{"formula": "AlB2-type ZrB2", "sg": "P6/mmm", "xc": "HISS+SOC", "calculated band gap [eV]": 0.00}
{"formula": "Cu2Al2S3Te", "sg": "C2", "case": "+2.25% biaxial strain in the (100) plane, other dimensions held", "xc": "r2SCAN meta-GGA", "strain energy [meV atom⁻¹]": 9.973, "direction-averaged in-plane stress σip (positive for tension) [GPa]": 3.291}
{"formula": "Al2AuZr2", "sg": "P4/mbm, tetragonal", "xc": "r2SCAN meta-GGA", "lattice parameter a [Å]": 6.592, "unit cell dimension c [Å]": 4.323, "crystallographic density Dx [g cm⁻³]": 7.660, "nearest-neighbor distance averaged over all atoms [Å]": 2.672}
{"formula": "F6LiOs", "sg": "R-3, rhombohedral", "xc": "r2SCAN meta-GGA", "ΔEf [eV per atom]": -2.37}
{"formula": "N5W3Zr2", "sg": "P-6m2, hexagonal", "xc": "MS-PBEl", "remark": "doubtful: it includes the strain energy of another functional's geometry", "ΔEf [eV per atom]": -0.58}
{"formula": "dolomite-type C2MgO6Sr", "xc": "r2SCAN meta-GGA", "calculated direct gap Eg,dir [eV]": 5.927}
{"formula": "NbMoCN", "sg": "R3m", "case": "at 5 GPa", "xc": "r2SCAN meta-GGA", "lattice parameter a [Å]": 3.116, "unit cell dimension c [Å]": 15.18, "crystallographic density Dx [g cm⁻³]": 8.385, "nearest-neighbor distance averaged over all atoms [Å]": 2.132, "d_min(C–first shell) [Å]": 2.072, "maximum distance from C to its first-shell neighbors [Å]": 2.180}
{"formula": "AgAu2BrSe3Te", "sg": "Cm, monoclinic", "xc": "DFT-LDA", "calculated band gap [eV]": 0.65}